Computed values

According to r2SCAN, Rh₈In (I4/mmm, no. 139) has an ε2^inter(3 eV) of 15 and an ε2^inter(5 eV) of 5.0. According to r²SCAN+rVV10, Y₄Bi₂SbAs (P2/m, no. 10) has an arsenic 4p density of states at the Fermi energy per eV per arsenic atom of 0.060.